Simulation summary

When the (001) surface of PdNiSi2 (P21) (13.9 Å film) is calculated with DFT (PBEsol), the surface energy σ is 0.85 J/m².
When a (010) slab of ordered Cd0.75Hg0.25Te (Cm, #8) (11.5 Å thin film) is calculated with DFT-LDA (remark: doubtful: it includes the strain energy of another functional's geometry), the surface energy σ is 0.33 J/m².
We ran DFT-LDA on a (11-20) slab of TiAlN2 (P3m1, #156) (6.3 Å thin film) (remark: doubtful: it includes the strain energy of another functional's geometry) and found that its surface energy σ is 1.93 J/m².
We ran DFT (PBE) on a (11-20) slab of TaNbCN (R3m, #160) (7.9 Å thin film) and found that its surface energy σ is 2.69 J/m².
We ran DFT (PBE) on a (10-10) slab of NiAl (R-3m, #166) (5.5 Å thin film) and found that its surface energy σ is 1.63 J/m².
When a (001) slab of B20 MnSi (P2_13, #198) (6.8 Å thin film) is calculated with DFT (PBEsol) (remark: doubtful: it includes the strain energy of another functional's geometry), the surface energy σ is 2.43 J/m².
When the (001) surface of rock-salt TiN (Fm-3m) (8.5 Å film) is calculated with DFT-LDA, the surface energy σ is 1.82 J/m².
We ran DFT-LDA on the (010) surface of Mo2AsP (Pmc21) (12.8 Å film) (remark: doubtful: it includes the strain energy of another functional's geometry) and found that its surface energy σ is 2.60 J/m².